When Sn_Ga-doped α-Ga2O3 (R-3c) at 6.25% Ga-site occupancy (2.6×10^21 cm^-3) (periodic array of neutral dopants, at the undoped r2SCAN lattice, no spin-orbit coupling) is calculated with HSE06 on r2SCAN geometries (remark: not checked against measurements), the no. of mobile electrons per dopant atom is 1 and the computed undoped host band gap is 4.616 eV. When the reaction O-H* + (O)2Ti(OiPr)2* → (O)3Ti(OiPr)* + iPrOH (later ligand exchange; following O-H* + Ti(OiPr)4 → O-Ti(OiPr)3* + iPrOH and then O-H* + O-Ti(OiPr)3* → (O)2Ti(OiPr)2* + iPrOH; the grafted Ti is bonded to two O and one OH of the surface) on hydroxylated α-Al2O3(0001), with 15.3 bridging OH per nm² (1.37 nm² cell) is calculated with HSE06-D3(BJ)//r2SCAN+rVV10, the computed pre-reaction bandgap of the thin slab with surface states included is 5.56 eV, the ε_HOMO of the starting slab relative to the vacuum level is -6.58 eV, the pre-reaction slab LUMO (vs. vacuum) is -1.01 eV, the computed E_gap (thin slab, incl. surface states, TS) is 5.50 eV, the computed post-reaction bandgap of the thin slab with surface states included and any volatile product desorbed is 5.75 eV and the ε_HOMO of the product slab relative to the vacuum level after removal of any volatile product is -6.50 eV. When an Al atom (bonded to O and 2 C, and to Ge of the surface) of intact adsorbed AlMe2(OiPr) on bare Ge(100), with buckled dimers (p(2×2)) (coverage 0.78 per nm²) is calculated with r2SCAN+rVV10, the r(Al-O) is 1.87 Å, the r(Al-C) is 1.96 Å, the d(Al–Ge_surf) is 2.59 Å and the height relative to the topmost heavy atom of the surface before adsorption is 2.1 Å. We ran binary-encounter-Bethe (BEB) theory on G0W0 levels//ωB97X-D3(BJ) on gaseous FeCl2(CO)2 (name: dicarbonyldichloroiron) (remark: not checked against measurements) and found that its σ_max (total electron-impact ionization) is 15.8 Å² and its electron ionization (EI) cross-section peak energy is 84 eV. We ran DFT-LDA on polar orthorhombic (Pca21) Hf0.5Zr0.5O2 with Lu on 6.25% of the cation sites and compensating vacancies on 1.56% of the O sites ((001) film at -2% biaxial strain, one quasi-random Hf15Zr15Lu2O63 cell, uniform polarization reversal with oxygen crossing the cation planes, through Pbcm) (remark: the same calculation in r2SCAN+rVV10 missed its lab check; real films switch at far lower fields) and found that its Ec,int from the path's maximum slope, forward direction is 21.0 MV/cm and its intrinsic coercive field from the maximum slope of the switching path, backward is 19.4 MV/cm. When a Ge dangling bond (backed by two Ge and one O) near the interface of HfO2 on Ge(001) (0.4 Å into the Ge from interface 2, the lower (001) face of Ge against HfO2, total charge 0, reaction: among the atoms of Ge-H + HF, a step that breaks Ge-H, O-Hf, Hf-O, O-H and Hf-F and forms Ge-F, Hf-O and H-H) is calculated with RPBE (remark: one path at one site in one model; a more direct path may be much lower; an end point may not be fully relaxed; may include a change elsewhere in the stack; more than one step, with one saddle converged; the path dips below its start; not checked against measurements), the Ea,fwd is 1.14 eV. When Au migration by the vacancy mechanism in MoC (P-6m2) (on C's site, paired with a vacancy of C) is calculated with RPBE on r2SCAN geometries (remark: not checked against measurements; the host rearranges differently round the pair and the lone vacancy), the solute–vacancy binding enthalpy at 0 K (positive when the pair is bound) is 0.80 eV. We ran PBEsol at r2SCAN's lattice on the magnesium–scandium complex (Mg_Si–Sc_Si) in 4H-silicon carbide (4H polytype, charge -1, Cs symmetry, local vibrational mode: the 2nd highest of 3, mostly of atoms other than the defect's Mg, in a phonon gap) (remark: its lab check passed, but had no case like this; the ground state's spin is unsure) and found that its vibrational frequency in the harmonic approximation is 664 cm-1.